Computed values

When RbNaPbTe₂ in I-4m2 is calculated with HSEsol, the theoretical band gap is 0.8 eV.

When Ca₂Pt₃Sn in P6/mmm is calculated with r²SCAN, the formation energy is -0.8 eV/atom.

We ran r²SCAN on Ba₂LaAl₂NbO₉ in P-3m1 and found that its Debye mean of the sound speeds is 4.50 km/s, its highest sound speed in any direction is 7.73 km/s, its lowest sound speed in any direction is 3.32 km/s, its acoustic impedance of a polycrystal is 45.8 MRayl and its least lattice thermal conductivity at 300 K by Cahill's model is 1.29 W/(m K).

When Sr2TmNbO6 in Imm2 is calculated with G0W0 from r2SCAN (remark: 4f levels left out), the least direct gap by G0W0 from r2SCAN is 5.13 eV and the excess of the least direct gap over the band gap by G0W0 from r2SCAN is 0.01 eV.

When FeTiOsO₆ in P312 is calculated with r2SCAN+U, the magnetic moment is 0.2 μB/atom.

We ran a study of an altermagnet's splitting in HSE06 (with r2SCAN's k-mesh correction) on V₂SI₂ in Fddd (remark: from a coarse k-mesh) and found that its mean altermagnetic splitting in HSE06 is 0.077 eV.

When Hf₅NiSb₃ in P6₃/mcm is calculated with r2SCAN+rVV10, the density is 12.31 g/cm³, the energy above competing phases is -1 meV/atom, the cohesive energy is 5.80 eV/atom and the states at Fermi level is 0.59 per eV per atom.

When AgYS₂ in I4₁md is calculated with r²SCAN, the magnetic moment is 0.0 μB/atom.

We ran GGA-PBE on Mg₂TaVIr₄ in R-3m and found that its volume is 15 Å³/atom.

When Pr₄MgMn₃O₁₂ in P-1 is calculated with r²SCAN (remark: 4f moments left out), the magnetic moment is 0.6 μB/atom.

When B2 RhGa is calculated with GGA-PBE, the shear modulus is 64.5 GPa and the Young's modulus is 173 GPa.

When RuIn₃ in P4₂/mnm is calculated with GGA-PBE, the volume is 23 Å³/atom.